Computed values

Ag2In2LaMg in No. 164
functional: PBEsol
elastic constant C33: 61.66 GPa
elastic constant C44: 21.84 GPa
Drude plasma energy (mean over directions): 4.666 eV
Drude plasma energy (in the basal plane): 4.487 eV
Drude plasma energy (along c): 5.004 eV
resistivity times mean free path, ρλ (mean over directions): 13.54 10⁻¹⁶ Ω m²

NiPtTiZn in No. 119
functional: PBEsol
elastic constant C33: 290.3 GPa
elastic constant C44: 95.98 GPa
Poisson's ratio (Hill average): 0.349

AlAsPTl in No. 160
functional: LDA
elastic constant C33: 126.5 GPa
elastic constant C44: 29.11 GPa
Poisson's ratio (Hill average): 0.288
longitudinal speed of sound in a polycrystal: 4.413 km/s
transverse speed of sound in a polycrystal: 2.408 km/s
elastic Debye temperature: 276.6 K

Ag2Cl6Sn in No. 148
functional: PBEsol
elastic constant C33: 3.16 GPa
elastic constant C44: 0.98 GPa
Poisson's ratio (Hill average): 0.297

GeBiSe3 in P-31m
functional: HSE06+D3(BJ)
elastic constant C33: 38.32 GPa
elastic constant C44: 13.54 GPa
highest zone-centre vibration of the computed cell: 335.1 cm⁻¹
Poisson's ratio (Hill average): 0.272

As2K3Na2Rb in No. 156
functional: PBEsol
elastic constant C33: 24.98 GPa
elastic constant C44: 9.38 GPa
Poisson's ratio (Hill average): 0.241
longitudinal speed of sound in a polycrystal: 3.430 km/s
transverse speed of sound in a polycrystal: 2.002 km/s
elastic Debye temperature: 206.9 K

Sb4Se4BrCl3 in P3m1
functional: rVV10
elastic constant C33: 31.95 GPa
elastic constant C44: 12.09 GPa
highest zone-centre vibration of the computed cell: 207.2 cm⁻¹
energy of mixing from SbSeCl and SbSeBr in the P3m1 structure: 1.378 meV/atom
Poisson's ratio (Hill average): 0.278

C5HfNb2Si2 in No. 160
functional: PBEsol
elastic constant C33: 338.7 GPa
elastic constant C44: 3.71 GPa
Poisson's ratio (Hill average): 0.409

Zr2GeAsTe2 in P-4m2
functional: rVV10
elastic constant C33: 60.65 GPa
elastic constant C44: 57.98 GPa
Poisson's ratio (Hill average): 0.278
longitudinal speed of sound in a polycrystal: 4.088 km/s
transverse speed of sound in a polycrystal: 2.268 km/s
elastic Debye temperature: 264.3 K

AgLa3N3 in No. 123
functional: PBEsol
elastic constant C33: 259.9 GPa
elastic constant C44: 51.43 GPa
Poisson's ratio (Hill average): 0.277
longitudinal speed of sound in a polycrystal: 5.236 km/s
transverse speed of sound in a polycrystal: 2.906 km/s
elastic Debye temperature: 367.5 K

Cu2MgSc in No. 194
functional: r2SCAN
elastic constant C33: 154.3 GPa
elastic constant C44: 30.86 GPa
Poisson's ratio (Hill average): 0.325
longitudinal speed of sound in a polycrystal: 5.188 km/s
transverse speed of sound in a polycrystal: 2.643 km/s
elastic Debye temperature: 345.7 K

Al4Ba2Ca2Ga3In in No. 107
functional: r2SCAN
elastic constant C33: 38.80 GPa
elastic constant C44: 24.10 GPa
Poisson's ratio (Hill average): 0.221
longitudinal speed of sound in a polycrystal: 3.975 km/s
transverse speed of sound in a polycrystal: 2.379 km/s
elastic Debye temperature: 263.4 K

CdSeTe2Zn2 in No. 156
functional: PBEsol
elastic constant C33: 93.51 GPa
elastic constant C44: 17.16 GPa
Poisson's ratio (Hill average): 0.322
longitudinal speed of sound in a polycrystal: 3.634 km/s
transverse speed of sound in a polycrystal: 1.862 km/s
elastic Debye temperature: 204.6 K

Nb3Pt2 in No. 139
functional: PBEsol
elastic constant C33: 425.3 GPa
elastic constant C44: 104.1 GPa
Poisson's ratio (Hill average): 0.354
longitudinal speed of sound in a polycrystal: 5.002 km/s
transverse speed of sound in a polycrystal: 2.378 km/s
elastic Debye temperature: 314.4 K

MgNScV2 in No. 123
functional: PBEsol
elastic constant C33: 279.1 GPa
elastic constant C44: 68.86 GPa
Drude plasma energy (mean over directions): 2.830 eV
Drude plasma energy (in the basal plane): 2.618 eV
Drude plasma energy (along c): 3.211 eV
resistivity times mean free path, ρλ (mean over directions): 15.93 10⁻¹⁶ Ω m²

Au3C6LiNa2 in No. 155
functional: HSE06
elastic constant C33: 458.0 GPa
elastic constant C44: 2.52 GPa
highest zone-centre vibration of the computed cell: 2070 cm⁻¹
Poisson's ratio (Hill average): 0.294

Hf2Se4SnTe2 in No. 156
functional: r2SCAN+rVV10
elastic constant C33: 33.50 GPa
elastic constant C44: 8.15 GPa
Poisson's ratio (Hill average): 0.252

Co4CuNb3 in No. 139
functional: PBEsol
elastic constant C33: 313.6 GPa
elastic constant C44: 113.6 GPa
Poisson's ratio (Hill average): 0.340
longitudinal speed of sound in a polycrystal: 6.000 km/s
transverse speed of sound in a polycrystal: 2.953 km/s
elastic Debye temperature: 422.3 K

As4BGa2In in No. 160
functional: PBEsol
elastic constant C33: 165.3 GPa
elastic constant C44: 36.68 GPa
Poisson's ratio (Hill average): 0.270
Vickers hardness (empirical estimate): 5.907 GPa
longitudinal speed of sound in a polycrystal: 4.790 km/s
transverse speed of sound in a polycrystal: 2.689 km/s

Al3MoSc2 in No. 166
functional: PBEsol
elastic constant C33: 229.1 GPa
elastic constant C44: 77.80 GPa
Drude plasma energy (mean over directions): 3.609 eV
Drude plasma energy (in the basal plane): 3.595 eV
Drude plasma energy (along c): 3.636 eV
resistivity times mean free path, ρλ (mean over directions): 13.12 10⁻¹⁶ Ω m²

CaGe8Mg3 in No. 166
functional: PBEsol
elastic constant C33: 86.34 GPa
elastic constant C44: 23.64 GPa
Poisson's ratio (Hill average): 0.273
longitudinal speed of sound in a polycrystal: 4.579 km/s
transverse speed of sound in a polycrystal: 2.557 km/s
elastic Debye temperature: 305.4 K

N6TiZr5 in No. 164
functional: PBEsol
elastic constant C33: 445.6 GPa
elastic constant C44: 205.1 GPa
Poisson's ratio (Hill average): 0.245
longitudinal speed of sound in a polycrystal: 8.305 km/s
transverse speed of sound in a polycrystal: 4.826 km/s
elastic Debye temperature: 708.6 K

BiIn4Ni in No. 123
functional: BEEF-vdW
elastic constant C33: 79.64 GPa
elastic constant C44: 6.24 GPa
Poisson's ratio (Hill average): 0.366
longitudinal speed of sound in a polycrystal: 2.809 km/s
transverse speed of sound in a polycrystal: 1.290 km/s
elastic Debye temperature: 143.7 K

CsI6InRb2 in No. 146
functional: PBEsol
elastic constant C33: 8.40 GPa
elastic constant C44: 4.46 GPa
Poisson's ratio (Hill average): 0.366
longitudinal speed of sound in a polycrystal: 1.835 km/s
transverse speed of sound in a polycrystal: 0.843 km/s
elastic Debye temperature: 76.61 K